Formula	Case	Functional	Result
polar orthorhombic (Pca21) ZrO2 with Sr on 3.12% of the cation sites and compensating vacancies on 1.56% of the O sites	(001) film at -2% biaxial strain, one quasi-random Zr31SrO63 cell	r2SCAN+rVV10	mean Born charge of strontium 2.68 e; mean Born charge of zirconium 5.35 e; mean Born charge of oxygen -2.68 e
HfO2 with the monoclinic P21/c structure, Sr acceptors on 3.12% of the cation sublattice, O-site vacancies (1.56%) providing charge compensation	clamped to the polar phase's (111) plane at +2% biaxial strain, in its own lowest orientation, one quasi-random Hf31SrO63 cell	r2SCAN+rVV10	mean Born charge of strontium 2.69 e; mean Born charge of hafnium 5.13 e; mean Born charge of oxygen -2.57 e